PdAu2Zn3 (space group P4/mmm) by r²SCAN -> EFG tensor eigenvalue V_zz for Pd 2.28 ×10²¹ V/m², η_Q(Pd) 0.00, Pd quadrupolar coupling magnitude 36.4 MHz, highest pure quadrupole resonance frequency of palladium 10.9 MHz
Y6P3TeSe2 (space group C2/m) by r²SCAN -> EFG tensor eigenvalue V_zz for Te -1.61 ×10²¹ V/m², η_Q(Te) 0.82, EFG tensor eigenvalue V_zz for Se 1.60 ×10²¹ V/m², η_Q(Se) 0.52